{"formula": "MgBeF4", "sg": "I41/a", "case": "temperature: 300", "xc": "Boltzmann equation in PET-MAD, on a structure that the potential relaxed and DFT didn't", "mean lattice thermal conductivity at 300 K by the Boltzmann equation in a learned potential [W/(m K)]": 3.45, "lattice thermal conductivity in its best direction at 300 K by the Boltzmann equation in a learned potential [W/(m K)]": 4.16, "lattice thermal conductivity in its worst direction at 300 K by the Boltzmann equation in a learned potential [W/(m K)]": 2.04, "ratio of the best direction's lattice thermal conductivity to the worst's at 300 K by the Boltzmann equation in a learned potential": 2.03, "mean lattice thermal conductivity with one isotope of each element at 300 K by the Boltzmann equation in a learned potential [W/(m K)]": 3.46, "mean width of the phonons, as a share of their frequency, at 300 K by the Boltzmann equation in a learned potential [%]": 3.8}
{"formula": "Cu2AlRhO4", "sg": "P2/m", "case": "temperature: 300", "xc": "Boltzmann equation in PET-MAD, on a structure that the potential relaxed and DFT didn't", "mean lattice thermal conductivity at 300 K by the Boltzmann equation in a learned potential [W/(m K)]": 42.88, "lattice thermal conductivity in its best direction at 300 K by the Boltzmann equation in a learned potential [W/(m K)]": 54.87, "lattice thermal conductivity in its worst direction at 300 K by the Boltzmann equation in a learned potential [W/(m K)]": 32.43, "ratio of the best direction's lattice thermal conductivity to the worst's at 300 K by the Boltzmann equation in a learned potential": 1.69, "mean lattice thermal conductivity with one isotope of each element at 300 K by the Boltzmann equation in a learned potential [W/(m K)]": 44.05, "mean width of the phonons, as a share of their frequency, at 300 K by the Boltzmann equation in a learned potential [%]": 1.3}
{"formula": "KTlSe2", "sg": "I4/mcm", "case": "temperature: 300", "xc": "Boltzmann equation in PET-MAD, on a structure that the potential relaxed and DFT didn't", "mean lattice thermal conductivity at 300 K by the Boltzmann equation in a learned potential [W/(m K)]": 1.47, "lattice thermal conductivity in its best direction at 300 K by the Boltzmann equation in a learned potential [W/(m K)]": 2.90, "lattice thermal conductivity in its worst direction at 300 K by the Boltzmann equation in a learned potential [W/(m K)]": 0.76, "ratio of the best direction's lattice thermal conductivity to the worst's at 300 K by the Boltzmann equation in a learned potential": 3.83, "mean lattice thermal conductivity with one isotope of each element at 300 K by the Boltzmann equation in a learned potential [W/(m K)]": 1.48, "mean width of the phonons, as a share of their frequency, at 300 K by the Boltzmann equation in a learned potential [%]": 4.1}
{"formula": "CsCo2VS6", "sg": "Cm", "case": "temperature: 300", "xc": "Boltzmann equation in PET-MAD, on a structure that the potential relaxed and DFT didn't", "mean lattice thermal conductivity at 300 K by the Boltzmann equation in a learned potential [W/(m K)]": 1.47, "lattice thermal conductivity in its best direction at 300 K by the Boltzmann equation in a learned potential [W/(m K)]": 2.30, "lattice thermal conductivity in its worst direction at 300 K by the Boltzmann equation in a learned potential [W/(m K)]": 0.59, "ratio of the best direction's lattice thermal conductivity to the worst's at 300 K by the Boltzmann equation in a learned potential": 3.92, "mean lattice thermal conductivity with one isotope of each element at 300 K by the Boltzmann equation in a learned potential [W/(m K)]": 1.48, "mean width of the phonons, as a share of their frequency, at 300 K by the Boltzmann equation in a learned potential [%]": 3.6}
{"formula": "chalcopyrite CuAlS2", "sg": "I-42d", "case": "temperature: 300", "xc": "Boltzmann equation in PET-MAD (on a structure that the potential relaxed and DFT didn't)", "mean lattice thermal conductivity at 300 K by the Boltzmann equation in a learned potential [W/(m K)]": 5.40, "lattice thermal conductivity in its best direction at 300 K by the Boltzmann equation in a learned potential [W/(m K)]": 5.40, "lattice thermal conductivity in its worst direction at 300 K by the Boltzmann equation in a learned potential [W/(m K)]": 5.20, "ratio of the best direction's lattice thermal conductivity to the worst's at 300 K by the Boltzmann equation in a learned potential": 1.04, "mean lattice thermal conductivity with one isotope of each element at 300 K by the Boltzmann equation in a learned potential [W/(m K)]": 5.40, "mean width of the phonons, as a share of their frequency, at 300 K by the Boltzmann equation in a learned potential [%]": 2.9}
{"formula": "AgIn2Se3I", "sg": "Imm2", "case": "temperature: 300", "xc": "Boltzmann equation in PET-MAD, on a structure that the potential relaxed and DFT didn't", "mean lattice thermal conductivity at 300 K by the Boltzmann equation in a learned potential [W/(m K)]": 0.84, "lattice thermal conductivity in its best direction at 300 K by the Boltzmann equation in a learned potential [W/(m K)]": 0.92, "lattice thermal conductivity in its worst direction at 300 K by the Boltzmann equation in a learned potential [W/(m K)]": 0.74, "ratio of the best direction's lattice thermal conductivity to the worst's at 300 K by the Boltzmann equation in a learned potential": 1.25, "mean lattice thermal conductivity with one isotope of each element at 300 K by the Boltzmann equation in a learned potential [W/(m K)]": 0.84, "mean width of the phonons, as a share of their frequency, at 300 K by the Boltzmann equation in a learned potential [%]": 5.9}
{"formula": "PdSeS", "sg": "P2_12_12_1", "case": "temperature: 300", "xc": "Boltzmann equation in PET-MAD, on a structure that the potential relaxed and DFT didn't", "mean lattice thermal conductivity at 300 K by the Boltzmann equation in a learned potential [W/(m K)]": 9.90, "mean lattice thermal conductivity with one isotope of each element at 300 K by the Boltzmann equation in a learned potential [W/(m K)]": 10.27, "mean width of the phonons, as a share of their frequency, at 300 K by the Boltzmann equation in a learned potential [%]": 0.9, "share of the lattice thermal conductivity that is tunnelling between modes at 300 K by the Boltzmann equation in a learned potential [%]": 1, "share of the heat-carrying phonons' scattering that is by four-phonon collisions at 300 K by the Boltzmann equation in a learned potential [%]": 13, "free path beyond which half of the heat is carried at 300 K by the Boltzmann equation in a learned potential [nm]": 48.5}
{"formula": "Rb2PdSb2", "sg": "Cmcm", "case": "temperature: 300", "xc": "Boltzmann equation in PET-MAD, on a structure that the potential relaxed and DFT didn't", "mean lattice thermal conductivity at 300 K by the Boltzmann equation in a learned potential [W/(m K)]": 0.42, "lattice thermal conductivity in its best direction at 300 K by the Boltzmann equation in a learned potential [W/(m K)]": 0.53, "lattice thermal conductivity in its worst direction at 300 K by the Boltzmann equation in a learned potential [W/(m K)]": 0.36, "ratio of the best direction's lattice thermal conductivity to the worst's at 300 K by the Boltzmann equation in a learned potential": 1.47, "mean lattice thermal conductivity with one isotope of each element at 300 K by the Boltzmann equation in a learned potential [W/(m K)]": 0.42, "mean width of the phonons, as a share of their frequency, at 300 K by the Boltzmann equation in a learned potential [%]": 5.8}
{"formula": "CsGa(SeO3)2", "sg": "R-3m", "case": "temperature: 300", "xc": "Boltzmann equation in PET-MAD, on a structure that the potential relaxed and DFT didn't", "mean lattice thermal conductivity at 300 K by the Boltzmann equation in a learned potential [W/(m K)]": 2.80, "lattice thermal conductivity in its best direction at 300 K by the Boltzmann equation in a learned potential [W/(m K)]": 3.73, "lattice thermal conductivity in its worst direction at 300 K by the Boltzmann equation in a learned potential [W/(m K)]": 0.95, "ratio of the best direction's lattice thermal conductivity to the worst's at 300 K by the Boltzmann equation in a learned potential": 3.92, "mean lattice thermal conductivity with one isotope of each element at 300 K by the Boltzmann equation in a learned potential [W/(m K)]": 2.83, "mean width of the phonons, as a share of their frequency, at 300 K by the Boltzmann equation in a learned potential [%]": 3.1}
{"formula": "strontium dibromide (SrBr2)", "sg": "Fm-3m", "case": "temperature: 300", "xc": "Boltzmann equation in PET-MAD, on a structure that the potential relaxed and DFT didn't", "mean lattice thermal conductivity at 300 K by the Boltzmann equation in a learned potential [W/(m K)]": 1.72, "lattice thermal conductivity in its best direction at 300 K by the Boltzmann equation in a learned potential [W/(m K)]": 1.72, "lattice thermal conductivity in its worst direction at 300 K by the Boltzmann equation in a learned potential [W/(m K)]": 1.72, "ratio of the best direction's lattice thermal conductivity to the worst's at 300 K by the Boltzmann equation in a learned potential": 1.00, "mean lattice thermal conductivity with one isotope of each element at 300 K by the Boltzmann equation in a learned potential [W/(m K)]": 1.72, "mean width of the phonons, as a share of their frequency, at 300 K by the Boltzmann equation in a learned potential [%]": 7.0}
{"formula": "CsGaO2", "sg": "I-42d", "case": "temperature: 300", "xc": "Boltzmann equation in PET-MAD, on a structure that the potential relaxed and DFT didn't", "mean lattice thermal conductivity at 300 K by the Boltzmann equation in a learned potential [W/(m K)]": 1.49, "lattice thermal conductivity in its best direction at 300 K by the Boltzmann equation in a learned potential [W/(m K)]": 1.68, "lattice thermal conductivity in its worst direction at 300 K by the Boltzmann equation in a learned potential [W/(m K)]": 1.13, "ratio of the best direction's lattice thermal conductivity to the worst's at 300 K by the Boltzmann equation in a learned potential": 1.49, "mean lattice thermal conductivity with one isotope of each element at 300 K by the Boltzmann equation in a learned potential [W/(m K)]": 1.49, "mean width of the phonons, as a share of their frequency, at 300 K by the Boltzmann equation in a learned potential [%]": 7.1}
{"formula": "NaHg2O2Br", "sg": "P6_222", "case": "temperature: 300", "xc": "Boltzmann equation in PET-MAD, on a structure that the potential relaxed and DFT didn't", "mean lattice thermal conductivity at 300 K by the Boltzmann equation in a learned potential [W/(m K)]": 1.26, "lattice thermal conductivity in its best direction at 300 K by the Boltzmann equation in a learned potential [W/(m K)]": 1.60, "lattice thermal conductivity in its worst direction at 300 K by the Boltzmann equation in a learned potential [W/(m K)]": 0.60, "ratio of the best direction's lattice thermal conductivity to the worst's at 300 K by the Boltzmann equation in a learned potential": 2.67, "mean lattice thermal conductivity with one isotope of each element at 300 K by the Boltzmann equation in a learned potential [W/(m K)]": 1.27, "mean width of the phonons, as a share of their frequency, at 300 K by the Boltzmann equation in a learned potential [%]": 6.2}
{"formula": "sodium yttrium oxide (NaYO2)", "sg": "R-3m", "case": "temperature: 300, grain: 20", "xc": "Boltzmann equation in PET-MAD, on a structure that the potential relaxed and DFT didn't", "mean lattice thermal conductivity at 300 K by the Boltzmann equation in a learned potential [W/(m K)]": 6.93, "lattice thermal conductivity in its best direction at 300 K by the Boltzmann equation in a learned potential [W/(m K)]": 8.82, "lattice thermal conductivity in its worst direction at 300 K by the Boltzmann equation in a learned potential [W/(m K)]": 3.17, "ratio of the best direction's lattice thermal conductivity to the worst's at 300 K by the Boltzmann equation in a learned potential": 2.78, "mean lattice thermal conductivity with one isotope of each element at 300 K by the Boltzmann equation in a learned potential [W/(m K)]": 6.94, "mean width of the phonons, as a share of their frequency, at 300 K by the Boltzmann equation in a learned potential [%]": 2.7}
{"formula": "TiPN3", "sg": "Cc", "case": "temperature: 300", "xc": "Boltzmann equation in PET-MAD, on a structure that the potential relaxed and DFT didn't", "mean lattice thermal conductivity at 300 K by the Boltzmann equation in a learned potential [W/(m K)]": 9.33, "lattice thermal conductivity in its best direction at 300 K by the Boltzmann equation in a learned potential [W/(m K)]": 11.72, "lattice thermal conductivity in its worst direction at 300 K by the Boltzmann equation in a learned potential [W/(m K)]": 7.88, "ratio of the best direction's lattice thermal conductivity to the worst's at 300 K by the Boltzmann equation in a learned potential": 1.49, "mean lattice thermal conductivity with one isotope of each element at 300 K by the Boltzmann equation in a learned potential [W/(m K)]": 9.35, "mean width of the phonons, as a share of their frequency, at 300 K by the Boltzmann equation in a learned potential [%]": 1.6}
{"formula": "SrGeS2", "sg": "C2/m", "case": "temperature: 300", "xc": "Boltzmann equation in PET-MAD (on a structure that the potential relaxed and DFT didn't)", "mean lattice thermal conductivity at 300 K by the Boltzmann equation in a learned potential [W/(m K)]": 3.60, "lattice thermal conductivity in its best direction at 300 K by the Boltzmann equation in a learned potential [W/(m K)]": 5.20, "lattice thermal conductivity in its worst direction at 300 K by the Boltzmann equation in a learned potential [W/(m K)]": 2.00, "ratio of the best direction's lattice thermal conductivity to the worst's at 300 K by the Boltzmann equation in a learned potential": 2.63, "mean lattice thermal conductivity with one isotope of each element at 300 K by the Boltzmann equation in a learned potential [W/(m K)]": 3.60, "mean width of the phonons, as a share of their frequency, at 300 K by the Boltzmann equation in a learned potential [%]": 2.0}
{"formula": "NaCaAs", "sg": "F-43m", "case": "temperature: 300", "xc": "Boltzmann equation in PET-MAD, on a structure that the potential relaxed and DFT didn't", "mean lattice thermal conductivity at 300 K by the Boltzmann equation in a learned potential [W/(m K)]": 7.10, "lattice thermal conductivity in its best direction at 300 K by the Boltzmann equation in a learned potential [W/(m K)]": 7.10, "lattice thermal conductivity in its worst direction at 300 K by the Boltzmann equation in a learned potential [W/(m K)]": 7.10, "ratio of the best direction's lattice thermal conductivity to the worst's at 300 K by the Boltzmann equation in a learned potential": 1.00, "mean lattice thermal conductivity with one isotope of each element at 300 K by the Boltzmann equation in a learned potential [W/(m K)]": 7.15, "mean width of the phonons, as a share of their frequency, at 300 K by the Boltzmann equation in a learned potential [%]": 1.2}